DFT results

[r²SCAN+rVV10] α-cristobalite SiO2(101) surface with 4.9 NH2/nm², band of the antisymmetric N-H stretch of NH2 bonded to Si (2 modes per cell) at the reacting site after the step N-H* + HfCl4 → N-HfCl3* + HCl, 1.6 nm² cell (remark: such values missed their lab check in r2SCAN+rVV10; one of several forms of this termination; the product may have lower forms): harmonic wavenumber of the band's lowest mode = 3558 cm-1, harmonic wavenumber of the band's highest mode = 3567 cm-1